First-principles data

Within PET-OMat-S (machine-learned potential), CoAl in R-3m is found to have a volume per atom of 12.4 Å³/atom. TiNbCo2Cu in Pmc21 was studied in r²SCAN, where its volume per atom equals 13.4 Å³/atom. Within MACE-MPA-0 (machine-learned potential), PuSi3 in Pm-3m (remark: not the ground state) is found to have a B_0 of 86 GPa. ScV2B6 in P6/mmm (P6/mmm order with 50% unlike pairs) was studied in LAK, where its N(E) within ~0.4 eV of E_F equals 0.298 states/eV per atom. Within SevenNet-0 (machine-learned potential), Be2Zn3Se3Te2 in R3m is found to have an enthalpy of formation of -0.59 eV atom⁻¹. CaCdZnSi2 in I-4m2 was studied in MACE-MPA-0 (machine-learned potential), where its minimum optical phonon frequency ω_min at the Γ point (imaginary modes negative) equals 52.61 cm^-1. Within r²SCAN, Ba4Mg3Zn in P4/mmm (+1.2% biaxial strain in the (001) plane) is found to have a lattice parameter a of 4.301 Å, a c lattice constant of 17.33 Å, a crystal density of 3.562 g/cm3, an average nearest-neighbor distance of 3.704 Å, a smallest first-neighbour distance of zinc of 3.603 Å and a longest Zn–X distance (X = first-shell neighbor) of 3.603 Å. VMoB2 in Amm2 was studied in r²SCAN, where its volume per atom equals 9.7 Å³/atom. Within GGA-PBEsol, TaNbBi2P2 in Pm is found to have an enthalpy of formation of -0.20 eV atom⁻¹. Mn4GaC2As in P-6m2 was studied in MACE-MPA-0 (machine-learned potential), where its G_VRH equals 55.01 GPa, its Hill Young's modulus E_H equals 133.0 GPa, its C11 equals 165.4 GPa, its C12 equals 30.16 GPa, its C13 equals 32.32 GPa and its C33 equals 165.4 GPa. Within HSE, AgSnBi in I4mm (remark: doubtful) is found to have a ⟨v_F⟩ of 11.30 10⁵ m/s. Within MACE-MPA-0 (machine-learned potential), FePtAl in P63/mmc is found to have an enthalpy of formation of -0.58 eV atom⁻¹. Within rVV10, C6H8O4 in P1 (at 4 GPa) is found to have a volume per atom of 7.5 Å³/atom. Lu2Co3NiSi4 in Ibam (Ibam order with 25% unlike pairs) was studied in BEEF-vdW (remark: doubtful: it includes the strain energy of another functional's geometry), where its enthalpy of formation equals -0.75 eV atom⁻¹. Within r²SCAN, HgZnSSe in P2/m is found to have a N(E) within ~0.2 eV of E_F of 0.269 states/eV per atom. Within LDA, Mg3Y3CuSi2 in P-62m is found to have a volume per atom of 20.0 Å³/atom.